DFT results

Q: What does DFT (PBEsol) give for CuNi7Sn8 (space group P-3m1)?
A: The electronic DOS in a window of about ±0.4 eV centered on the Fermi energy is 0.471 states/eV per atom, the G_VRH is 53.66 GPa, the Young's modulus (Voigt–Reuss–Hill average) is 140.7 GPa, the stiffness matrix element C11 is 173.1 GPa, the stiffness matrix element C12 is 106.6 GPa and the stiffness matrix element C13 is 88.36 GPa.

Task: estimate the DFT (PBEsol) result for ordered Cs0.5Rb0.5Ag3Te2 (space group C2/m) (+0.8% [001] uniaxial strain) (remark: doubtful: the result may have an error that comes from the set-up or the analysis).
Answer: hole effective mass mh* harmonically averaged over directions 0.471 m0

Q: What does DFT (r2SCAN) give for La3Ni2N3P2 (space group I4/mmm)?
A: The heat of formation is -1.4 eV/atom.

Q: What does DFT (PBEsol) give for FeCo8 (space group I4/mmm) (+1% uniaxial strain along [100])?
A: The electronic DOS in a window of about ±0.2 eV centered on the Fermi energy is 1.054 states/eV per atom, the spin polarization around the Fermi energy is -69.53 %, the max. atomic spin moment ms is 2.551 μB, the strain energy is 0.866 meV/atom and the uniaxial stress (tension positive) is 2.710 GPa.

Q: What does optB86b-vdW give for PdFe (space group Pm-3m) (remark: not the ground state)?
A: The mean atomic volume is 14 Å³ per atom.

Q: What does DFT (PBEsol) give for Ba2AlNbO6 (barium aluminum niobate) (space group Fm-3m) ((111)-plane biaxial strain: +1%) (remark: doubtful: the result may have an error that comes from the set-up or the analysis)?
A: The hole effective mass mh* harmonically averaged over directions is 1.271 m0.

Task: estimate the PET-OMAD-S (machine-learned potential) result for ordered LiSn1.5Ge0.5Te3 (space group C2/m).
Answer: heat of formation -0.4 eV/atom

Q: What does SevenNet-l3i5 (machine-learned potential) give for Sn2Pb3Si3 (space group Amm2) (remark: without LO-TO splitting)?
A: The ω_max(Γ) is 299 cm^-1.

Task: estimate the DFT (r2SCAN) result for La2Pt2Pd4B (space group I4/mmm) ((001)-plane biaxial strain: +2%).
Answer: electronic DOS in a window of about ±0.2 eV centered on the Fermi energy 0.477 states/eV per atom, strain energy 7.158 meV/atom and half-trace of the in-plane stress tensor (compression negative) 2.801 GPa

Q: What does N12 give for AgIn3P2Te2 (space group P-4m2)?
A: The stiffness matrix element C44 is 26.48 GPa, the polycrystalline Poisson's ratio ν (Hill average) is 0.322, the aggregate compressional wave velocity VP is 3.842 km s⁻¹, the polycrystalline shear wave velocity is 1.969 km s⁻¹ and the Debye characteristic temperature from elastic data is 214.0 K.

Q: What does PET-OMat-S (machine-learned potential) give for Sc3CoAg2 (space group P4/mmm)?
A: The mean atomic volume is 19 Å³ per atom.

Task: estimate the DFT (r2SCAN) result for Ag3Te6BrCl2 (space group P1) (under an applied pressure of 1.5 GPa) (remark: doubtful: the average over energy may be far from the value at the Fermi level itself, and can even change the other way).
Answer: electronic DOS in a window of about ±0.4 eV centered on the Fermi energy 0.230 states/eV per atom